{"formula": "P42/nmc ZrO2(101) on Fm-3m Rh(111)", "xc": "r2SCAN+rVV10", "remark": "it rests on a soft mode; this method missed its lab check", "film's out-of-plane static permittivity": 47.3}
{"formula": "hexagonal BeO(101̄0)/β-Mo₂N(100) stack", "xc": "r2SCAN+rVV10", "remark": "this method missed its lab check", "film's out-of-plane static permittivity": 6.71}
{"formula": "cubic MgAl₂O₄(110)/rutile IrO₂(100) stack", "xc": "r2SCAN+rVV10", "remark": "this method missed its lab check", "film's out-of-plane static permittivity": 7.91}
{"formula": "cubic BaZrO₃(110)/cubic NiAl(110) stack", "xc": "r2SCAN+rVV10", "remark": "it rests on a soft mode; this method missed its lab check", "film's out-of-plane static permittivity": 48.6}
{"formula": "monoclinic HfZrO₄(001)/bcc W(100) stack", "xc": "r2SCAN+rVV10", "remark": "this method missed its lab check", "film's out-of-plane static permittivity": 19.8}
{"formula": "tetragonal Zr₃GeO₈(001)/tetragonal MoO₂(001) stack", "xc": "r2SCAN+rVV10", "remark": "this method missed its lab check", "film's out-of-plane static permittivity": 15.7}
{"formula": "orthorhombic AlGaN₂(010)/bcc Ta(100) stack", "xc": "r2SCAN+rVV10", "remark": "this method missed its lab check", "film's out-of-plane static permittivity": 8.76}